Simulation summary

We ran DD-r2SCAN on an antimony atom occupying a zinc lattice site in wurtzite zinc oxide (net magnetization 1 μB (q = +2), 0 μB (q = +1)) (remark: one charge is never the lowest (negative U); such values missed their lab check) and found that its photon energy of vertical emission on electron capture at charge +2, if radiative is 0.69 eV, its vertical electron photoionization energy of the defect in charge state +1 is 2.43 eV, its vertical emission energy for recombination of a valence band hole with the defect in charge state +1 is 0.92 eV and its vertical photoionization energy for hole emission from charge state +2 is 2.66 eV. We ran DFT (r2SCAN) on an excess Ga atom in non-crystalline Pd80Si20 (optimized from starting points in the largest free-volume pockets, avg. over sites) (remark: not checked against measurements; a learned potential made the glass; other atoms move most in some hops) and found that its E_sol at the TS of the minimum-barrier hop (vs. bulk Ga) is -0.12 eV.